First-principles data

formula, space group, case, theory, remark, result, experiment
ordered In₀.₅Ga₀.₅P, No. 156, "biaxially strained by +2.4% in the (0001) plane, cell otherwise fixed", PET-MAD-S 1.6 (machine-learned potential), -, lowest zone-center optical phonon frequency (negative if imaginary) 68.96 cm^-1, -
In2S2Se, P-3m1, -, PBE+D3(BJ), -, lowest zone-center optical phonon frequency (negative if imaginary) -125.5 cm^-1, -
ordered In₀.₅Ga₀.₅As, No. 156, "biaxially strained by -3% in the (10-10) plane, cell otherwise fixed", DFT-PBE, -, lowest zone-center optical phonon frequency (negative if imaginary) 35.92 cm^-1, -
NaCl-type NaH, -, "(001) biaxial strain, ε = +0.5%", DFT-PBEsol, -, lowest zone-center optical phonon frequency (negative if imaginary) 502.3 cm^-1; average high-frequency dielectric constant 3.259; polarization-averaged long-wavelength refractive index 1.805; linear birefringence (e-ray index minus o-ray index) -0.004, "unstrained NaH (B1, Fm-3m): refractive index 1.47 (at 589 nm)"
ZrTi₆N₇, No. 12, -, SevenNet-l3i5 (machine-learned potential), -, lowest zone-center optical phonon frequency (negative if imaginary) 141.6 cm^-1, -
NbW₂Mo, No. 47, -, PET-OMat-S (machine-learned potential), -, lowest zone-center optical phonon frequency (negative if imaginary) 145.0 cm^-1, -
L12 MgAg₃, -, "(001) biaxial strain, ε = +1.5%", MACE-MPA-0 (machine-learned potential), -, lowest zone-center optical phonon frequency (negative if imaginary) 85.91 cm^-1, -
ordered Ge₀.₇₅Si₀.₂₅, No. 156, -, PET-OMat-S (machine-learned potential), -, lowest zone-center optical phonon frequency (negative if imaginary) 63.65 cm^-1, -
ZnSnO₃, No. 29, -, MACE-MPA-0 (machine-learned potential), -, lowest zone-center optical phonon frequency (negative if imaginary) 66.77 cm^-1, -
Ga₂AlSbAs₂, No. 44, -, MACE-MPA-0 (machine-learned potential), -, lowest zone-center optical phonon frequency (negative if imaginary) 67.47 cm^-1, -
CoAg2, P-3m1, -, EAM (force field), not the ground state, lowest zone-center optical phonon frequency (negative if imaginary) 69.47 cm^-1, -
NaInCl₄, No. 166, -, PET-MAD-S 1.6 (machine-learned potential), -, lowest zone-center optical phonon frequency (negative if imaginary) -86.59 cm^-1, -
AlHf₂NbO₈, No. 82, -, PET-OMat-S (machine-learned potential), -, lowest zone-center optical phonon frequency (negative if imaginary) 82.42 cm^-1, -
LuInSn, No. 74, -, PET-OMAD-S (machine-learned potential), -, lowest zone-center optical phonon frequency (negative if imaginary) -56.04 cm^-1, -
ordered CoRuGe₀.₅Si₁.₅, No. 6, -, SevenNet-l3i5 (machine-learned potential), -, lowest zone-center optical phonon frequency (negative if imaginary) 110.9 cm^-1, -
Cd₂Bi, No. 191, -, PET-OMAD-S (machine-learned potential), -, lowest zone-center optical phonon frequency (negative if imaginary) -28.57 cm^-1, -